Computed values

[DFT-r2SCAN] LiNbWO6 in P-421m, (110) surface, ending in O over 2 O: change in distance of the outermost O atoms from the slab midplane on relaxation = 0.11 Å
[r²SCAN+rVV10] (10-11) H6 Hf1 Na2 O6 surface in R-3, terminated by H over O and Na: mean in-plane tensile surface stress = 0.1 N/m
[DFT-r2SCAN] (101) Ni3 Pt1 Y4 surface in Pm, terminated by Y over Y, Ni and Pt and, on the other side, terminated by Y over Y, Ni and Ni: mean surface excess energy per unit area = 1.23 J/m^2, mean direction-averaged surface stress (tensile positive) = 1.5 N/m
[DFT-r2SCAN] Ag6MnF12 in R-3: silver site moment = -0.22 μ_B, manganese site moment = 2.51 μ_B
[r²SCAN with HSE06 band edges] CoAsS in Pmn21, Br on S's site, in the growth that favours it most (remark: further charges may be stable): defect formation energy of the +1 charge state for E_F at the valence band edge = 1.46 eV, defect formation energy of the 0 charge state for E_F at the valence band edge = 2.26 eV
[r²SCAN+rVV10] Cr1 Se1 Te1 in P3m1: layer thickness z_max − z_min from atomic coordinates = 3.24 Å, strain ε of the layer when freed from the bulk = -2.5 %, bulk layer spacing d = 6.16 Å, min. interlayer contact length = 3.73 Å
[DFT-r2SCAN] BiCuOTe in P4/nmm, (101) surface, ending in Bi over CuO: mean in-plane tensile surface stress = 0.1 N/m
[DFT-HSE06] zinc blende gallium arsenide, migration of the S_As–V_As pair, -2 charge state (remark: this method missed its lab check): 3D migration barrier = 3.06 eV